Calculated properties

Crystal  Symmetry  System  Method  Result
ordered Hg0.5Cd1.5InAsS2  P1, no. 1  -  HSE06  calculated least direct gap 1.26 eV; density 5.43 g/cm³
GeV(BO3)2  R-3, no. 148  temperature: 300  Boltzmann equation in the hybrid HSE06  mean width of the phonons, as a share of their frequency, at 300 K by the Boltzmann equation in HSE06 0.71 %; share of the lattice thermal conductivity that is tunnelling between modes at 300 K by the Boltzmann equation in HSE06 0.93 %
NaBO2  R-3c  -  r²SCAN  static dielectric constant 6.8
FeTi6SbO16  C2/m, no. 12  -  r2SCAN+U  bulk modulus 226 GPa